{"formula": "W₂CrO₉", "sg": "Cmmm, no. 65", "xc": "PET-OMAD-S (machine-learned potential)", "lowest optical phonon at the zone centre (negative if imaginary) [cm⁻¹]": -627.9}
{"formula": "ordered W₀.₅Mo₀.₅Se₀.₂₅S₁.₇₅", "sg": "Cm, no. 8", "xc": "GFN1-xTB (tight binding)", "lowest optical phonon at the zone centre (negative if imaginary) [cm⁻¹]": 23.12}
{"formula": "ordered Zr₀.₂₅Hf₀.₅Ti₀.₂₅S₂", "sg": "C222, no. 21", "xc": "MACE-MPA-0 (machine-learned potential)", "lowest optical phonon at the zone centre (negative if imaginary) [cm⁻¹]": -72.18}
{"formula": "RbPbIClBr", "sg": "Pmmm, no. 47", "xc": "DFT (LDA)", "lowest optical phonon at the zone centre (negative if imaginary) [cm⁻¹]": -58.25}
{"formula": "w-aluminum nitride", "xc": "DFT-r2SCAN", "lowest optical phonon at the zone centre (negative if imaginary) [cm⁻¹]": 249.9}
{"formula": "SbAlPAs", "sg": "Pmm2", "xc": "DFT-PBEsol", "lowest optical phonon at the zone centre (negative if imaginary) [cm⁻¹]": 86.42}
{"formula": "YSc₃AlN₅", "sg": "R3m, no. 160", "xc": "PET-MAD-S 1.6 (machine-learned potential)", "lowest optical phonon at the zone centre (negative if imaginary) [cm⁻¹]": 111.0}
{"formula": "InGaN2", "sg": "P3m1", "case": "-1% uniaxial strain along [11-20]", "xc": "DFT-PBEsol", "lowest optical phonon at the zone centre (negative if imaginary) [cm⁻¹]": 104.4}
{"formula": "zircon-type ZrSiO₄", "case": "uniaxial strain ε = -1.5% along [110]", "lab value": "unstrained ZrSiO4 (zircon, I41/amd): electronic permittivity 3.84 (at optical frequencies, approximate), refractive index 1.952 (at 589 nm, single value for anisotropic crystal)", "xc": "DFT-r2SCAN", "lowest optical phonon at the zone centre (negative if imaginary) [cm⁻¹]": 134.4, "mean electronic relative permittivity": 3.880, "long-wavelength refractive index (mean over directions)": 1.970}
{"formula": "ordered Mg₀.₅Zn₀.₅O", "sg": "P4/mmm, no. 123", "case": "ε = -2.4% along [110], all other strain components zero", "xc": "DFT-PBE", "lowest optical phonon at the zone centre (negative if imaginary) [cm⁻¹]": 175.6, "mean electronic relative permittivity": 4.231}
{"formula": "alpha-quartz silica", "sg": "P3₂21, no. 154", "case": "(0001) plane strained biaxially by -1.5%, remaining dimensions unchanged", "lab value": "unstrained SiO2 (quartz (amethyst), P3121): size of the birefringence 0.009 (single crystal); unstrained SiO2 (quartz, P3121): refractive index 1.553 (at 589.3 nm, 293 K); unstrained SiO2 (α-quartz, P3121): electronic permittivity 2.4", "xc": "DFT-PBE", "lowest optical phonon at the zone centre (negative if imaginary) [cm⁻¹]": 123.7, "mean electronic relative permittivity": 2.458, "long-wavelength refractive index (mean over directions)": 1.568, "birefringence (extraordinary less ordinary index)": 0.016}
{"formula": "HfRuPtSi₂", "sg": "I4̄m2, no. 119", "xc": "PET-OMat-S (machine-learned potential)", "lowest optical phonon at the zone centre (negative if imaginary) [cm⁻¹]": 66.73}